First-principles data

Crystal & Symmetry & Functional & Volume [Å³ per atom] \\
\hline
CaGa$_{2}$Br$_{5}$Cl & Pnma & r2SCAN+rVV10 & 29.2 \\
Y$_{8}$Ge$_{5}$C$_{2}$ & I-4 & DFT-r2SCAN & 22.1 \\
potassium palladium phosphide KPdP & P4/mmm & DFT-r2SCAN & 32.7 \\
CaPd$_{2}$B$_{2}$C & I4/mmm & DFT-r2SCAN & 12.8 \\
SmCo2N2 & I4/mmm & DFT-r2SCAN & 11.5 \\
lithium zinc molybdenum nitride Li$_{2}$ZnMo$_{2}$N$_{4}$ & R-3m & DFT-PBEsol & 9.1 \\
intermetallic Y$_{2}$MgAu$_{2}$ & P4/mbm & DFT-PBE & 24.0 \\
Y3Ge3H2 & Cmcm & r2SCAN+rVV10 & 17.2 \\